{"formula": "orthorhombic Ca3PbH2 (110)", "sg": "Cmcm", "case": "slab thickness = 20.8 Å", "xc": "HSEsol", "calculated minimum vertical band gap [eV]": 0.454}
{"formula": "Hf2ZrTiSe8", "sg": "P2", "case": "sheet, 2 layers", "xc": "HSE06+D3", "calculated minimum vertical band gap [eV]": 0.867}
{"formula": "CaBiS2Br", "sg": "C2/m", "xc": "HSE12", "calculated minimum vertical band gap [eV]": 3.152}
{"formula": "Rb2NbO3F", "case": "(100) film, about 10 Å thick, with Cs for the outermost Rb", "xc": "HSEsol", "calculated minimum vertical band gap [eV]": 2.463}
{"formula": "alpha-RuP4 (010)", "sg": "P2_1/c", "case": "slab thickness = 11.6 Å", "expt.": "bulk RuP4 (r, CdP4 type, P21/c): band gap = 0.38 eV (powder, 300 to 500 K, thermal gap, twice the resistivity activation energy, resistivity vs temperature)", "xc": "GW (G0W0 from r²SCAN)", "calculated minimum vertical band gap [eV]": 0.929}
{"formula": "monoclinic MgCu2SiSe3Te (010)", "sg": "Cm", "case": "slab thickness = 16.3 Å", "xc": "hybrid DFT (HSE06)", "calculated minimum vertical band gap [eV]": 2.369}
{"formula": "tetragonal ordered AlP0.8Sb0.2 (100)", "sg": "I-4", "case": "slab thickness = 13.3 Å", "xc": "BLYP+D3", "calculated minimum vertical band gap [eV]": 1.159}
{"formula": "orthorhombic CsBeF3 (001)", "sg": "P2_12_12_1", "case": "slab thickness = 6.5 Å", "xc": "HISS", "calculated minimum vertical band gap [eV]": 9.176}